LAK on r2SCAN geometries run on a-InGaZnO4 cooled at a rate of 270 × 10¹² K/s, O atom (bonded to 1 In and 2 Zn; to 1 In and 3 Zn without the defect; 2.76 Å from the defect) at an O vacancy (charge +2; the missing O was bonded to 1 In, 1 Ga and 1 Zn; nearest metals Zn at 2.0 Å, In at 2.3 Å, Ga at 2.5 Å, Zn at 3.1 Å and In at 3.3 Å) (remark: such values missed their lab check; a learned potential made the glass; the sign means little, as η is near 1) finished: ¹⁷O NMR quadrupolar coupling parameter C_Q = -5.23 MHz
HSE06 on r2SCAN geometries run on amorphous InGaZnO_x (In/Ga/Zn molar ratio 1/3/2), O atom (bonded to 2 In and 1 Zn; 3.84 Å from the defect) at an O vacancy (charge 0; the missing O was bonded to 2 In and 1 Ga; nearest metals Ga at 1.6 Å, In at 1.7 Å, In at 2.2 Å, Zn at 2.7 Å and Ga at 2.7 Å) (remark: such values missed their lab check; a learned potential made the glass) finished: ¹⁷O NMR quadrupolar coupling parameter C_Q = -2.51 MHz
LAK on r2SCAN geometries run on a-Ga-Zn-O (cation ratio Ga:Zn = 1:2), O atom (bonded to 4 Zn at 1.93 to 2.27 Å), defect-free, melt-quenched sample 1 (remark: such values missed their lab check; a learned potential made the glass) finished: ¹⁷O NMR quadrupolar coupling parameter C_Q = 4.62 MHz
HSE06 on r2SCAN geometries run on amorphous-phase In2O3, O atom (bonded to 3 In; 3.42 Å from the defect) at interstitial H (charge +1; as a hydroxyl; nearest metals In at 2.7 Å, In at 2.8 Å, In at 3.1 Å, In at 3.2 Å and In at 3.2 Å) (remark: such values missed their lab check; a learned potential made the glass; includes a lasting rearrangement of the glass) finished: ¹⁷O NMR quadrupolar coupling parameter C_Q = 6.35 MHz
HSE06 on r2SCAN geometries run on amorphous InGaZnO_x (In/Ga/Zn molar ratio 1/4/1), O atom (bonded to 3 Ga at 1.84 to 1.95 Å), defect-free, melt-quenched sample 2 (remark: such values missed their lab check; a learned potential made the glass) finished: ¹⁷O NMR quadrupolar coupling parameter C_Q = 6.09 MHz
r2SCAN with semicore states run on amorphous InGaZnO_x (In/Ga/Zn molar ratio 3/1/2), O atom (bonded to 3 In and 1 Ga at 1.88 to 2.42 Å), defect-free, melt-quenched sample 6 (remark: such values missed their lab check; a learned potential made the glass) finished: ¹⁷O NMR quadrupolar coupling parameter C_Q = 2.79 MHz
r2SCAN with semicore states run on a-Ga-Zn-O (cation ratio Ga:Zn = 1:5), O atom (bonded to 1 Ga and 3 Zn at 1.88 to 2.28 Å), defect-free, melt-quenched sample 1 (remark: such values missed their lab check; a learned potential made the glass) finished: ¹⁷O NMR quadrupolar coupling parameter C_Q = 3.38 MHz
LAK on r2SCAN geometries run on amorphous In-Ga-Zn oxide (In:Ga:Zn = 3:2:1), O atom (bonded to 3 In and 1 Zn; to 3 In without the defect; 2.90 Å from the defect) at an O vacancy (charge 0; the missing O was bonded to 3 In and 1 Ga; nearest metals In at 1.4 Å, Ga at 2.1 Å, In at 2.3 Å, In at 2.6 Å and Zn at 3.3 Å) (remark: such values missed their lab check; a learned potential made the glass; it may ionize in a larger cell; the sign means little, as η is near 1) finished: ¹⁷O NMR quadrupolar coupling parameter C_Q = 2.58 MHz
DFT-r2SCAN run on a-In-Zn-O (cation ratio In:Zn = 2:1), O atom (bonded to 1 In and 3 Zn; 2.58 Å from the defect) at an O vacancy holding one H (charge +1; as H on metal; the missing O was bonded to 3 In and 1 Zn; nearest metals Zn at 2.2 Å, In at 2.2 Å, In at 2.3 Å, In at 2.3 Å and Zn at 3.4 Å) (remark: such values missed their lab check; a learned potential made the glass) finished: ¹⁷O NMR quadrupolar coupling parameter C_Q = 1.89 MHz, EFG tensor asymmetry = 0.86
DFT-r2SCAN run on amorphous In-Ga-Zn oxide (In:Ga:Zn = 1:3:6), O atom (bonded to 2 Ga and 1 Zn; 2.79 Å from the defect) at an O vacancy holding two H (charge 0; as two H on metals; the missing O was bonded to 1 Ga and 3 Zn; nearest metals Zn at 2.0 Å, Zn at 2.1 Å, Ga at 2.6 Å, Zn at 2.8 Å and Zn at 3.3 Å) (remark: such values missed their lab check; a learned potential made the glass) finished: ¹⁷O NMR quadrupolar coupling parameter C_Q = 5.29 MHz, EFG tensor asymmetry = 0.48
LAK on r2SCAN geometries run on amorphous InGaZnO_x (In/Ga/Zn molar ratio 1/1/4), O atom (bonded to 1 Ga and 3 Zn; 3.93 Å from the defect) at interstitial H (charge +1; as a hydroxyl; nearest metals In at 2.5 Å, Zn at 2.5 Å, Zn at 2.5 Å, Zn at 2.7 Å and In at 2.8 Å) (remark: such values missed their lab check; a learned potential made the glass; includes a lasting rearrangement of the glass) finished: ¹⁷O NMR quadrupolar coupling parameter C_Q = -2.43 MHz
DFT-r2SCAN run on a-In-Ga-O (cation ratio In:Ga = 1:5), O atom (bonded to 3 Ga; 3.97 Å from the defect) at an O vacancy holding one H (charge -1; as H on metal; the missing O was bonded to 1 In and 3 Ga; nearest metals Ga at 1.5 Å, Ga at 2.1 Å, Ga at 2.1 Å, In at 2.3 Å and In at 3.5 Å) (remark: such values missed their lab check; a learned potential made the glass; metals trap two of the electrons, and in HSE06 such forms are almost never as stable as charge +1) finished: ¹⁷O NMR quadrupolar coupling parameter C_Q = 5.46 MHz, EFG tensor asymmetry = 0.17